Simulation summary

HSE gives LiNd(SeO4)2 [P-1] (remark: 4f levels left out) a calculated band gap of 5.81 eV.
HSE predicts that quartz-type BPO4 [P3121] has a calculated band gap of 9.43 eV.
HSE gives KCu₂VSe₄ [Ama2] a calculated band gap of 1.75 eV.
r²SCANh predicts that BiScSe₃ [Pnma] has a calculated band gap of 1.85 eV.
r²SCAN gives Ca₂Pt₈P [P-6m2] a calculated band gap of 0.00 eV.
r²SCANh predicts that MgZn₁₁Mo₁₂O₄₈ [C2] has a calculated band gap of 3.44 eV.
HSE gives Ag₈Mg₃Ga₄TaF₂₈ [P1] a calculated band gap of 1.75 eV.
HSE predicts that Cu₁₆MnMo₇O₃₂ [P1] has a calculated band gap of 0.46 eV.
an optimally tuned hybrid with spin-orbit coupling gives Cu₂CdSiSe₃S [Cm] a calculated band gap of 1.87 eV.
r²SCANh predicts that Sc₄Nb₄(PO₄)₈(SO₄)₃(SeO₄) [P1] has a calculated band gap of 3.95 eV.
HSE predicts that Ag3SbO4 [P-43n] has a calculated band gap of 0.47 eV.
r²SCAN gives tungsten(II) chloride (WCl₂) [Cmce] a calculated band gap of 3.23 eV.